borophosphosilicate glass with three B and two P to 14 Si (modelled as Si28B6P4O75), one Xe atom, at one cell's bottleneck, in a ring of 7 Si, 1 B, 3 P and 11 O atoms, centred 2.22 Å from the nearest atom of the undisturbed glass, closest contact Xe to O 2.84 Å, at the transition state; r2SCAN+rVV10 (remark: the glass is a bond-switching model); Bader charge of Xe: 0.06 e; largest displacement of an atom of the glass: 0.92 Å; strain energy of the glass: 1.01 eV
a-SiO$_{2}$ with OH coverage of 4.1 nm⁻², Xe atom (in FXe; bonded to F, and to O of the surface) of reacted XeF2 (split into FXe (on O) and F (on Si)), adsorbate coverage of 0.69 per nm²; r2SCAN on r2SCAN+rVV10 geometries (remark: one small patch, and a learned potential made the glass; the surface is metastable, as it has a lower form; other products may be lower; less sure, as electrons probably drifted into a level that the hole pulls down); Bader charge of Xe (with the core hole, counting its charge): 1.51 e; adsorbate's gain of Bader electrons with the core hole (which overstates the charge transfer): 0.43